Q: What does HISS give for an oxygen vacancy near the a-SiO2/β-Ga2O3(010) interface (site with 3 Ga nearest neighbours, 3.7 Å into β-Ga2O3 from interface 1) (remark: one site in one model; shallow levels aren't counted)?
A: The stable charge with the Fermi level at the VBM of β-Ga2O3 is 2 e and the stable charge with the Fermi level at the CBM of β-Ga2O3 is 0.00 e.